Simulation summary

titanium mononitride [Fm-3m, #225], C bound to the N vacancy, C coordinated by 6 Ti by r²SCAN (remark: not checked against measurements) → E<sub>b</sub> of interstitial C to the vacancy (no ZPE, E<sub>b</sub> > 0 for attraction) 7.12 eV, vacancy trapping energy of interstitial carbon with zero-point correction (positive when trapping is favorable) 7.12 eV
tantalum diboride [P6/mmm, #191], C bound to the B vacancy, C coordinated by 3 B by PBEsol on rescaled r2SCAN geometries (remark: not checked against measurements; the real crystal is probably full of vacancies, unlike this ideal one) → E<sub>b</sub> of interstitial C to the vacancy (no ZPE, E<sub>b</sub> > 0 for attraction) 2.53 eV, E<sub>b</sub>(C–vacancy) for interstitial C (positive = bound, incl. r²SCAN ZPE) 2.58 eV
titanium disilicide [Cmcm, #63], C bound to the Si vacancy, lowest-energy Si site, C coordinated by 2 Si and 2 Ti by PBEsol on rescaled r2SCAN geometries (remark: not checked against measurements) → E<sub>b</sub> of interstitial C to the vacancy (no ZPE, E<sub>b</sub> > 0 for attraction) 1.35 eV, E<sub>b</sub>(C–vacancy) for interstitial C (positive = bound, incl. r²SCAN ZPE) 1.40 eV